Simulation summary

Formula; System; Method; Remark; ΔE of reaction with adsorbates at infinite separation [eV]
reaction Pt(CO)* → Pt* + CO* on Si-terminated PtSi(011) (axes b < a < c) precovered with 5.1 Cl per nm²; 1.58 nm² surface supercell; r2SCAN+rVV10//rev-vdW-DF2; "this method puts whole depositions too far uphill; the surface itself rearranges"; 1.43